Calculated properties

Task: estimate the BEEF-vdW on rescaled rev-vdW-DF2 geometries result for Ni in place of one Mo atom in the top plane of the Mo(111) surface (remark: the same calculation in rev-vdW-DF2 missed its lab check on pure metals).
Answer: E$_f$(Ni_Mo) referenced to solid Mo and FM bulk Ni -0.41 eV and ΔE$_{seg}$ (this site minus the equivalent site at 5.2 Å depth) -1.40 eV

Task: estimate the RPBE on rescaled rev-vdW-DF2 geometries result for S_Mo in MoSi$_2$(10$\bar{1}$1) (hexagonal, Si termination, site depth 1.2 Å) (S moves off-site on relaxation) (remark: the same calculation in rev-vdW-DF2 missed its lab check on pure metals).
Answer: energy to replace one molybdenum atom with sulfur, using gaseous H$_2$S minus H$_2$ as the source and solid molybdenum as the sink 1.13 eV and ΔE$_{seg}$ (this site minus the equivalent site at 4.6 Å depth) -3.26 eV

Task: estimate the r2SCAN+rVV10 on rescaled rev-vdW-DF2 geometries result for one Ir_Si substitutional defect in the outermost atomic plane of the C49-TiSi$_2$(021) surface with Si termination (axes a < c < b) (remark: the same calculation in rev-vdW-DF2 missed its lab check on pure metals; the real surface would probably be partly covered by its own adatoms).
Answer: formation energy of substitutional Ir on the Si site (referenced to the elemental solids) 0.76 eV and ΔE$_{seg}$ (this site minus the equivalent site at 5.4 Å depth) -0.13 eV

Q: What does RPBE on rescaled rev-vdW-DF2 geometries give for one tungsten atom incorporated on the titanium sublattice of TiSi at 3.1 Å below the Si/Ti-terminated (210) face (lattice parameters b < c < a) (remark: the same calculation in rev-vdW-DF2 missed its lab check on pure metals)?
A: The formation energy of substitutional W on the Ti site (referenced to the elemental solids) is 1.22 eV and the ΔE$_{seg}$ (this site minus the equivalent site at 5.1 Å depth) is -0.11 eV.

Q: What does RPBE on rescaled rev-vdW-DF2 geometries give for one H dopant at a first-layer Ru lattice site of the Ru(0001) slab (H in a side position in the vacancy, including vacancy formation) (remark: the same calculation in rev-vdW-DF2 missed its lab check on pure metals)?
A: The substitution energy of H for Ru, H from gaseous ½ H$_2$, Ru returned to solid Ru is 0.96 eV and the ΔE$_{seg}$ (this site minus the equivalent site at 4.2 Å depth) is -1.54 eV.

Task: estimate the r2SCAN+rVV10 on rescaled rev-vdW-DF2 geometries result for one substitutional Pt at a first-layer N site on TiN(100) (Pt moves off-site on relaxation) (remark: the same calculation in rev-vdW-DF2 missed its lab check on pure metals).
Answer: E$_{sub}$(Pt_N), references solid Pt and gaseous NH$_3$ − 3/2 H$_2$ 1.62 eV and ΔE$_{seg}$ (this site minus the equivalent site at 4.3 Å depth) -4.98 eV

Q: What does rev-vdW-DF2 give for a single Ir-for-Al substitution in the terminating Al plane of NiAl(100) (remark: this method missed its lab check on pure metals; the clean slab may be magnetic)?
A: The formation energy of substitutional Ir on the Al site (referenced to the elemental solids) is 0.07 eV.

Q: What does BEEF-vdW on rescaled rev-vdW-DF2 geometries give for one Hf atom replacing one Sc atom 4.8 Å under the Sc-terminated (010) face of ScSi (axes c < a < b) (remark: the same calculation in rev-vdW-DF2 missed its lab check on pure metals; run without spin, though it may be magnetic)?
A: The formation energy of substitutional Hf on the Sc site (referenced to the elemental solids) is 0.10 eV.